compound & space group & case & theory & remark & result \\
\hline
Ta$_2$Pd & Fmmm & neutral Ta antisite on the Pd site (Ta$_{Pd}$), 27-atom cell, Ta-rich & rev-vdW-DF2 & doubtful: it includes the strain energy of another functional's geometry & formation energy 1.00 eV \\
Au$_5$Ag & P4/mmm & Cu-for-Ag substitution (Cu$_{Ag}$), 1 in 4 & HISS & - & density of states within about 0.4 eV of the Fermi level 0.224 states/eV per atom \\
rocksalt gallium(III) nitride & - & Hf-for-Ga substitution (Hf$_{Ga}$), 1 in 27 & DFT-LDA & doubtful: it includes the strain energy of another functional's geometry & substitution energy -3.22 eV \\
CaPd2P2 & P2/m & neutral B interstitial, 30-atom cell, from the pure elements & PET-OMat-S (machine-learned potential) & - & formation energy 2.36 eV \\
RuRh$_3$(100) surface & I4/mmm & 3.8 Å film & WC & - & density of states within about 0.2 eV of the Fermi level 1.921 states/eV per atom \\
TaWMo(100) surface & I4mm & 12.7 Å film & DFT-LDA & - & work function 3.91 eV \\
La$_8$Al$_2$Ge(001) surface & C2/m & 6.7 Å film & r²SCAN & - & work function 3.05 eV \\
Sc$_6$As$_5$Te & C2/m & neutral Te antisite on the As site (Te$_{As}$) (site 1 of 3), 36-atom cell & GGA-PBEsol & doubtful: the average over energy may be far from the value at the Fermi level itself, and can even change the other way & density of states within about 0.4 eV of the Fermi level 0.267 states/eV per atom \\
AuBiOS & Cmme & Sn substituting for Bi, 1 in 8 & GGA-PBEsol & - & substitution energy 0.19 eV \\
Ta$_2$Nb$_5$ & C2/m & neutral Ta vacancy (V$_{Ta}$), 28-atom cell & HSE & - & density of states within about 0.4 eV of the Fermi level 1.086 states/eV per atom \\
dipotassium polonide(111) surface & Fm$\bar{3}$m & 4.8 Å film & PET-MAD-S 1.6 (machine-learned potential) & - & surface energy 0.18 J/m2 \\
Hf$_3$TaSiGe & Aem2 & - & r²SCAN & - & elastic Debye temperature 378.5 K \\